AlHg2CsSe4 (No. 152), temperature: 300 by r2SCAN -> maximum directional lattice thermal conductivity at 300 K from the Boltzmann transport equation with r2SCAN 0.67 W m⁻¹ K⁻¹, isotopically pure average lattice thermal conductivity at 300 K (r2SCAN, BTE) 0.53 W m⁻¹ K⁻¹, relative weight of four-phonon processes in the scattering of heat-conducting phonons at 300 K (r2SCAN Boltzmann transport) 15.0 %, κ-weighted median phonon MFP (r2SCAN, BTE, 300 K) 9.8 nm, aa component of the lattice thermal conductivity tensor at 300 K (BTE with r2SCAN force constants) 0.67 W m⁻¹ K⁻¹, κph(300 K) parallel to b from the Peierls–Boltzmann equation at the r²SCAN level 0.67 W m⁻¹ K⁻¹
pseudobrookite TiSc2O5 (110) surface by r2SCAN -> surface energy per unit area 0.88 J/m²
Cd3Mg7Se2S8 (No. 156) by r2SCAN -> crystal density 3.17 g/cm³, energy relative to the most stable decomposition products 30 meV atom⁻¹, cohesive energy 3.57 eV atom⁻¹
Cr4C3N (10-10) surface (No. 187), spin-paired calculation by r2SCAN -> surface energy per unit area 3.45 J/m²
TaK12O6 (No. 148) by r2SCAN -> cell volume per atom 35.4 Å³/atom
GaZnGeN3 (No. 21), temperature: 300 by r2SCAN -> maximum directional lattice thermal conductivity at 300 K from the Boltzmann transport equation with r2SCAN 79.46 W m⁻¹ K⁻¹, isotopically pure average lattice thermal conductivity at 300 K (r2SCAN, BTE) 84.57 W m⁻¹ K⁻¹, relative weight of four-phonon processes in the scattering of heat-conducting phonons at 300 K (r2SCAN Boltzmann transport) 3.1 %, κ-weighted median phonon MFP (r2SCAN, BTE, 300 K) 380.7 nm, aa component of the lattice thermal conductivity tensor at 300 K (BTE with r2SCAN force constants) 79.46 W m⁻¹ K⁻¹, κph(300 K) parallel to b from the Peierls–Boltzmann equation at the r²SCAN level 72.68 W m⁻¹ K⁻¹
Ge19S22 (Amm2) by r2SCAN+D4 -> crystal density 3.43 g/cm³, energy relative to the most stable decomposition products 31 meV atom⁻¹
Ni4CoTa2 (No. 12) by PBEsol -> modulus of elasticity in shear 97 GPa, E 257 GPa
InAu2Ag3 (No. 12) by G0W0@r2SCAN -> hot-electron lifetime at 2 eV (G0W0) 16.2 fs, electron inelastic mean free path λ at 2 eV in the G0W0 approximation 17.5 nm, electron inelastic mean free path λ at 5 eV in the G0W0 approximation 4.2 nm, G0W0 quasiparticle lifetime of holes 2 eV below the Fermi level 16.3 fs, inelastic mean free path (IMFP) of 2 eV holes from G₀W₀ 16.5 nm
MoNb3PbRbO12 (No. 160) by r2SCAN, static, by perturbation theory -> powder-averaged static SHG coefficient 19.71 pm/V, largest static nonlinear optical coefficient d for parallel polarisations 25.24 pm/V
CdInPSe (R3m) by r2SCAN -> B0 59 GPa
Ge4Te5 (No. 164) by r2SCAN+D4 -> intermediate-to-maximum principal plasma frequency ratio 1, solar-weighted absorptance of a planar surface 43 %, mean imaginary relative permittivity ε″ due to interband transitions in the 800–2500 nm range 16.6